First-principles data

bare (111) face of copper, reaction HfCp(NMe2)3 → C11H22HfN3* + H* (by C-H scission; HfCp(NMe2)3 = (cyclopentadienyl)tris(dimethylamido)hafnium) at a full inhibitor layer of CF3COOH (bound by CF3COOH → C2O2F3* + ½ H2; 6.1 per nm²), 1.48 nm² cell / r2SCAN+rVV10 (remark: a surface atom is drawn up, over an unknown barrier; an unconfirmed saddle; the inhibitors move aside, over an unknown barrier) / Bader atomic charge of the Cu atom taking part in the reaction, at the transition state: 0.65 e / Bader atomic charge of the C atom taking part in the reaction, at the transition state: 0.47 e / Bader atomic charge of the H atom taking part in the reaction, at the transition state: -0.16 e